Simulation summary

We ran HSE06 on a neutral Sc-on-Ru antisite (site 2 of 3) in Sc4VRu5 [P4/mmm] (40-atom cell) and found that its DOS within ~0.4 eV of E_F is 0.433 states/eV per atom.
We ran HSEsol on substitutional Rh on the Zr site (6-fold site) in hexagonal zirconium(II) oxide (1 in every 18 substituted) and found that its DOS within ~0.4 eV of E_F is 0.128 states/eV per atom.
When Ti3S [Cmcm, orthorhombic] is calculated with HSE06, the DOS within ~0.4 eV of E_F is 0.463 states/eV per atom.
We ran r2SCAN on Ti2V2Cr [Fmmm] and found that its DOS within ~0.4 eV of E_F is 1.444 states/eV per atom.